Calculated properties

* BaSi2 [P4332], Ca substituting for Ba, 1 in 16: DFT-HSE06 (remark: doubtful: it includes the strain energy of another functional's geometry) ΔE_sub 0.29 eV
* WPt₆Ni [P4/mmm], neutral interstitial B, 32-atom supercell, elemental reference states: DFT-r2SCAN ΔEf 0.10 eV
* ZrTiTe₃ [P2₁/m], (010) face, 7.6 Å slab: r2SCAN+D3(BJ)-ATM surface energy γ 0.81 J m-2
* Zr₂PtPdGa₂ [P6̄m2], (112̄0) face, 11.2 Å slab: DFT-HSE06 WF 4.54 eV
* ZrIn₃ [I4/mmm], (100) face, 4.2 Å slab: r2SCAN+SOC WF 3.96 eV
* EuIrSn₂ [Cmcm], (001) face, 11.2 Å slab: DFT-PBEsol average nearest-neighbor distance 2.774 angstrom, slab thickness between the outermost nuclei 10.32 angstrom, minimum atomic pair distance r_min 2.672 angstrom
* Zr₈C₃N₄ [C2/m], neutral C antisite on the N site (site 3 of 3), 30-atom supercell, elemental reference states: DFT-HSE06 (remark: doubtful: it includes the strain energy of another functional's geometry) ΔEf 1.57 eV
* HfZrCS [P6̄m2], S-site P (next to 6 Hf), 1/8 substitution: r2SCAN+D3(BJ) near-Fermi-level density of states (DOS, window half-width ≈ 0.4 eV) 0.191 states/eV per atom
* Zr₃CuAl₃Si₂ [P6̄2m]: DFT-PBEsol (remark: without LO-TO splitting) top zone-centre optical mode 369 cm^-1
* ScAgSe2 [P-421m]: DFT-HSE06 unit-cell edge length a 6.593 angstrom, unit cell dimension c 4.042 angstrom, density 5.875 g cm⁻³, average nearest-neighbor distance 2.664 angstrom, average distance from Ag to its 4 nearest neighbors 2.648 angstrom [experiment: ScAgSe2 (orthorhombic, AgErSe2 type, P212121): density 5.33 g/cm³ (X-ray density)]
* TaWIr6 [P4/mmm], neutral Ir-on-Ta antisite, 32-atom cell: DFT-r2SCAN near-Fermi-level density of states (DOS, window half-width ≈ 0.4 eV) 0.530 states/eV per atom
* Sr₃Ta₂TiO₉ [P3̄m1]: DFT-r2SCAN near-Fermi-level density of states (DOS, window half-width ≈ 0.4 eV) 0.234 states/eV per atom
* HfZrTa2Se8 [C2/m], sheet, 2 layers: rVV10 energy of cleavage 0.47 J m-2
* Nb₂WTiO₈ [Cmmm], (100) face, 10.2 Å slab: SCAN+rVV10 WF 4.04 eV
* CaGaAlS₄ [C2/c], Ga-site Co, 1/6 substitution: DFT-HSE06 computed HOMO-LUMO gap 1.021 eV, M_tot per cell 4 μ_B, max. atomic spin moment ms 2.627 μ_B
* Zn2Hg3STe4 [Cm]: DFT-r2SCAN atomic volume 30.8 A^3/atom